Simulation summary

Crystal; Symmetry; Case; Theory; Work function [eV]
Pd5S2; C2/c, no. 15; (0 0 1) face, 10.7 Å film; DFT (PBEsol); 5.12
La2IrRhB2N2; P-4m2; (001) surface, 15.0 Å film; r2SCAN meta-GGA; 1.81